Simulation summary

BiIn3Se6 (space group P21/m), (010) face, 6.2 Å film by r²SCAN -> ionization energy 5.48 eV
Au5Cu (space group P-62m), (10-10) face, 17.0 Å film by optB88-vdW -> density of states within about 0.2 eV of the Fermi level 0.304 states/eV per atom
TiPd2Sb (space group P4/mmm), Ge substituting for Sb, 1 in 8 by SevenNet-0 (machine-learned potential) -> substitution energy -0.37 eV
ZrTiGe2O8 (space group P2), Al substituting for Ge (site 1 of 2), 1 in 4 by r²SCAN -> net spin moment of the cell 1 μB, largest spin moment on one atom 0.118 μB
Cr2CoB2 (space group P4/mbm), neutral vacancy on the B sublattice, 40-atom cell by PBEsol -> density of states within about 0.4 eV of the Fermi level 0.978 states/eV per atom, spin polarisation near the Fermi level -16.75 %, net spin moment of the cell 7.122 μB, largest spin moment on one atom 0.794 μB
Zn13Al2 (space group R-3m), neutral Al-on-Zn antisite (9-fold site), 30-atom cell, Zn-rich by MS1 (remark: doubtful: it includes the strain energy of another functional's geometry) -> formation energy -1.04 eV
SrRuSn3 (space group I4mm), Al substitutional on Sn (6-fold site), 1 in 15 by HSE06 (remark: doubtful: the cells may differ in a second way, such as a distortion that only some of them made, so their differences needn't come from the stated change) -> density of states within about 0.4 eV of the Fermi level 0.445 states/eV per atom
manganese mononitride (space group I4/mmm), Li substitutional on Mn, 1 in 16 by HSE06 -> net spin moment of the cell 4.776 μB, largest spin moment on one atom 3.699 μB
TiV3N2 (space group Imma) by r²SCAN -> volume 11.0 Å³ per atom
Sr4RhAg (space group C2/c), (001) face, 11.5 Å film by N12 -> work function 2.22 eV
TiMoC (space group R3m) by TPSS -> density of states within about 0.4 eV of the Fermi level 0.737 states/eV per atom
Pb2HgS3 (space group C2/m) by PBEsol -> volume 24.5 Å³ per atom